First-principles data

| Formula | Symmetry | System | Method | N(E) within ~0.4 eV of E_F [states/eV per atom] |
|---|---|---|---|---|
| GaCu2LaGe | P4/nmm, no. 129 | Al_{Ga} defect, 12.5% Al | DFT (r2SCAN) | 0.387 |